First-principles data

Compound  Symmetry  Case  Method  Remark  Result
β-ZrF4(100) with one added ZrF4 unit  -  ligand transfer F* + SiCl4 → Cl* + SiFCl3, which hands Cl to the added Zr atom (originally bonded to 6 F), 1.54 nm² cell  r2SCAN+rVV10  -  zero-point correction to the activation barrier (from the adsorbed state) 0.01 eV; zero-point correction to the transition-state energy (relative to the separated reactants) 0.03 eV; zero-point correction to the adsorption energy before reaction 0.02 eV; zero-point correction to the reaction energy (from the separated reactants to the separated products) 0.01 eV
an isolated pair of neutral Hf and Ir atoms  -  lowest electronic state found, relative to the separate atoms  scalar-relativistic Hartree-Fock  not checked against measurements; lacks spin-orbit coupling, which matters here  interaction energy (1.8 Å apart) 2.918 eV; interaction energy (2 Å apart) 0.173 eV
free pair of neutral nickel and bismuth atoms  -  lowest state found, impact parameter b = 0, vs. E$_{cm}$  scalar-relativistic Hartree-Fock  not checked against measurements  distance of closest approach (at 1000 eV) 0.672 Å; distance of closest approach (at 3000 eV) 0.4934 Å
Nb4N3  I4/mmm  Cu on Nb's site, the lowest of the inequivalent sites, rich limits set by the pure elements or spontaneous vacancies, ignoring other compounds  PBEsol on r2SCAN geometries  not checked against measurements  solution energy (Nb-rich, Cu from bulk Cu) 2.67 eV; solution energy (N-rich, Cu from bulk Cu) 0.63 eV